DFT results

Formula & System & Theory & Remark & Result \\
\hline
O diffusion along the Σ = 5 symmetrical [001] tilt boundary on the (310) plane in body-centred cubic Mo & - & r2SCAN & this method missed its lab check & energy of the substitutional O above the most stable state of O there 1.27 eV; energy of the interstitial O above the most stable state of O there 0.00 eV \\
[In(C6H4N3)(H2O)6]²⁺ in aqueous solution & pentagonal bipyramidal, singlet, ligand bound by 1 ring N; ligand, in any protonation state: benzotriazole & B3LYP-D4/C-PCM with no outer waters & - & highest harmonic wavenumber 3819 cm-1 \\
gas-phase ion-pair formation e⁻ + HMe-amd → CH3NC(CH3)NH⁺ (rearranged) + CH3⁻ + e⁻ & parent molecule: N,N'-dimethylacetamidine & B2GP-PLYP-D3(BJ)//ωB97X-D3(BJ) & not checked against measurements & thermochemical threshold energy at 0 K 9.55 eV \\
amorphous SiO2 with 4.1 OH/nm² & reaction Mo(CO)6 → Mo(CO)5* + CO at a full inhibitor layer of pivalic acid (bound by tBuCOOH + OH* → C5H9O2* + H2O; 2.8 per nm²), less one molecule per cell,, 1.45 nm² cell & r²SCAN+rVV10 & not checked against measurements; one patch of a glass that a learned potential made; the slab has a lower form & transition-state energy (relative to the separated reactants) 0.73 eV; activation barrier (from the adsorbed state) 1.39 eV; shift of the transition-state energy by the inhibitor (inhibited less uninhibited surface, each at its best site) 0.35 eV; reaction energy (from the separated reactants to the adsorbed products) 0.37 eV; reaction energy (from the separated reactants to the separated products) 0.61 eV \\
4-layer stack of BN in Ab Bc Ab Bc stacking & sites lettered from the bottom, anions in capitals, doped by two symmetric gates, carriers at 300 K, atoms held fixed & rev-vdW-DF2 with spin-orbit coupling & not checked against measurements & share of the carriers on layer 1 from the bottom with 3×10¹³ holes per cm² 0.46; share of the carriers on layer 2 from the bottom with 3×10¹³ holes per cm² 0.04; share of the carriers on layer 3 from the bottom with 3×10¹³ holes per cm² 0.20; share of the carriers on layer 4 from the bottom with 3×10¹³ holes per cm² 0.29; share of the carriers on layer 1 from the bottom with 1×10¹³ holes per cm² 0.49; share of the carriers on layer 2 from the bottom with 1×10¹³ holes per cm² 0.06 \\
aqueous cleavage of the Hf-O bond of Hf(OH)3-OTi(OH)3 (a cluster model of doped or mixed HfO2) by HF with H3O⁺ & 3 further explicit waters, etchant at 1 mol/L, its parts already together, a path on which the metal first binds the new group & PBE0-D3(BJ)/SMD//B3LYP-D4 & this method missed its lab check; includes the metal's uptake of water; the metal may hold too few waters; forms with a further bridge, which can be much lower, were left out & Gibbs energy of the reactant complex relative to the separated reactants (25 °C) -79.9 kJ/mol; Gibbs energy of the first transition state relative to the separated reactants (Hf-F forms, 25 °C) -34.7 kJ/mol; Gibbs energy of the first intermediate relative to the separated reactants (with the bond whole and a new group other than water on the metal, 25 °C) -110.9 kJ/mol; Gibbs energy of the second intermediate relative to the separated reactants (with the bond whole and a new group other than water on the metal, 25 °C) -65.6 kJ/mol; Gibbs energy of the product complex relative to the separated reactants (25 °C) -74.4 kJ/mol \\
single Ta-for-Si substitution in the top atomic layer of the Si-terminated (112) facet of tetragonal-phase WSi2 & - & RPBE on rescaled rev-vdW-DF2 geometries & the same calculation in rev-vdW-DF2 missed its lab check on pure metals & substitution energy (Ta taken from solid Ta, Si returned to solid Si) 1.27 eV; segregation energy (from the like site 4.4 Å deep, negative if this site is favored) -0.24 eV \\
combined attack of HF and H3O⁺ on a Si(OH)2F-OSiH3 cluster representing SiO2 with Si–O bond rupture in aqueous medium & 3 further explicit waters, etchant at 1 mol/L, its parts already together, associative path & r²SCAN-D4/SMD//B3LYP-D4 & this method missed its lab check; in ωB97M-V/SMD it lies below a neighboring minimum, so is no barrier from that side & Gibbs energy of the second transition state relative to the separated reactants (H transfer, 25 °C) 27.8 kJ/mol \\